Simulation summary

Compound & Symmetry & Case & Functional & Remark & Result \\
\hline
Al3InO8Zn2 & Cm & - & DFT (PBE) & - & shortest distance from O to its first shell of neighbours 1.827 Å; longest distance from O to its first shell of neighbours 2.232 Å \\
SnGe2Si2 & R3m & - & GFN1-xTB (tight binding) & - & elastic constant C44 23.96 GPa; Poisson's ratio (Hill average) 0.325; Vickers hardness (empirical estimate) 4.085 GPa; longitudinal speed of sound in a polycrystal 4.941 km/s; transverse speed of sound in a polycrystal 2.518 km/s; elastic Debye temperature 287.6 K \\
Li2TaNbO6 & Pmm2 & - & MACE-MPA-0+D3(BJ) (machine-learned potential) & - & shear modulus (Hill average) 57.65 GPa; Young's modulus (Hill average) 148.8 GPa; Poisson's ratio (Hill average) 0.290; longitudinal speed of sound in a polycrystal 6.238 km/s; transverse speed of sound in a polycrystal 3.390 km/s; elastic Debye temperature 482.6 K \\
rutile VO2 & P42/mnm & - & DFT (r2SCAN) & - & density of states at the Fermi level 0.422 states/eV per atom; spin polarisation near the Fermi level 100 %; largest spin moment on one atom 0.888 μB; energy relative to the I4/m structure -59.17 meV/atom \\
GeO6Si2 & C2 & +1% biaxial strain in the (001) plane & HSE06@PBE & - & theoretical smallest direct gap 6.847 eV \\
Ag2Ta & I4/mmm & at 9 GPa & DFT (PBEsol) & - & density of states within about 0.2 eV of the Fermi level 0.630 states/eV per atom; mean Fermi velocity 6.344 10⁵ m/s \\
GdSi4Y & I-4m2 & - & r2SCAN+rVV10 & - & net moment 1.16 μB/atom \\
ordered Mg0.5Zn0.5O & Cm & +1% biaxial strain in the (010) plane & rigid-ion Morse (force field) & - & energy relative to the unstrained cell 1.070 meV/atom; mean in-plane stress, positive in tension 1.465 GPa \\
O3-sodium cobalt oxide & - & at 20 GPa & DFT (PBE) & doubtful & mean electronic relative permittivity 7.388; long-wavelength refractive index (mean over directions) 2.718 \\
PdNiGeSi & Pm & - & DFT (LDA) & - & energy of formation -0.52 eV/atom \\
C2PbSi & P63mc & - & DFT (PBE) & - & shear modulus (Hill average) 92.89 GPa; Young's modulus (Hill average) 226.1 GPa; elastic constant C11 262.8 GPa; elastic constant C12 73.20 GPa; elastic constant C13 51.12 GPa \\
Ca2O6TiZr & P4/mmm & at 3 GPa & DFT (PBE) & - & lattice constant a 4.011 Å; lattice constant c 7.954 Å; density 4.091 g/cm³; mean distance to the nearest neighbour 2.115 Å; shortest distance from Ti to its first shell of neighbours 1.893 Å; longest distance from Ti to its first shell of neighbours 2.005 Å \\
strontium hafnium oxide & P4/mbm & - & DFT (r2SCAN) & - & energy relative to the I4/mcm structure 6.51 meV/atom \\
Cd2N2Zn & I4/mmm & - & DFT (LDA) & - & theoretical band gap 0.00 eV \\
YSc3InN5 & Cm & - & DFT (PBEsol) & - & volume 12.1 Å³/atom \\
NbSi & Cmmm & - & PET-OMAD-S (machine-learned potential) & - & lowest optical phonon at the zone centre (negative if imaginary) -73.56 cm⁻¹ \\